Computed values

EuYRh6B4 [Pmmm] / r2SCAN / volumetric mass density 9.46 g/cm³ / decomposition energy ΔEd (compound minus competing phases) 22 meV/atom / cohesion energy 6.02 eV/atom / total DOS at the Fermi energy 0.58 per eV per atom